In2Ga6AsPSb6 (Imm2) was studied in r²SCAN, where its enthalpy of mixing ΔH_mix from the Amm2 end members InGa3PSb3 and InGa3AsSb3 equals 0.353 meV per atom.